PW91 predicts that SbVTe4 (Pmn21, #31) (remark: doubtful: it includes the strain energy of another functional's geometry) has a ΔEf of -0.01 eV per atom.
PBE+D3 gives ordered CdS0.75Se0.25 (Amm2, #38) a ΔEf of -0.69 eV per atom.
PET-OMat-S (machine-learned potential) gives InGaScAl3N6 (Cm) a ΔEf of -1.04 eV per atom.
PBE gives NaHg (Cmcm, #63) a ΔEf of -0.26 eV per atom. Experiment gives it a formation enthalpy of -42.6 kJ/mol, or -0.221 eV/atom (298 K).
PBEsol gives ordered W0.25Mo0.75S2 (P-6m2, #187) (remark: doubtful: it includes the strain energy of another functional's geometry) a ΔEf of -0.97 eV per atom.
PBE gives SiO2 (I41/amd) a ΔEf of -2.57 eV per atom. Experiment gives SiO2 (α) a formation enthalpy of -910.7 kJ/mol (single crystal, 298.15 K, calorimetry).
PBE+D3(BJ) predicts that a free-standing 2D crystal of In3AlGa2S3Se3 (Cm, #8) (thickness 1 layer) has a ΔEf of -0.52 eV per atom.
PBE gives Co2Cu (P-3m1, #164) (remark: doubtful: it includes the strain energy of another functional's geometry) a ΔEf of 0.10 eV per atom.
SevenNet-0+D3(BJ) (machine-learned potential) gives alpha-Si3N4 a ΔEf of -1.26 eV per atom. Experimentally, it has a formation enthalpy of -828.9 kJ/mol (α).
PBE predicts that BaCaW2O8 (I-4) has a ΔEf of -2.70 eV per atom.
SevenNet-l3i5 (machine-learned potential) predicts that CdMnSSe (R3m, #160) (remark: not the ground state) has a ΔEf of -0.46 eV per atom.
PET-MAD-S 1.6+D3(BJ) (machine-learned potential) predicts that a sheet of W2MoTe2S2Se2 has a ΔEf of -0.52 eV per atom.